Simulation summary

r2SCAN+rVV10 run on TlCuS (Pnma) finished: computed least direct gap = 0.52 eV